Computed values

| Compound | Space group | Case | Method | Result | experimental value |
|---|---|---|---|---|---|
| bcc elemental chromium | - | - | PBEsol | bulk modulus 285 GPa | bulk modulus 160.2 GPa |
| orthorhombic zinc monoantimonide | Pbca | -1% uniaxial strain along [100] | PBEsol | energy relative to the unstrained cell 0.593 meV/atom; uniaxial stress, positive in tension -0.796 GPa | - |
| cubic MgNiCr$_4$O$_8$ | F$\bar{4}$3m | +2.4% biaxial strain in the (111) plane | PET-OMat-S (machine-learned potential) | volume 11 Å³/atom | - |
| orthorhombic FePI | Pmn2$_1$ | - | GW (G0W0@PBE) | computed smallest direct gap 0.832 eV | - |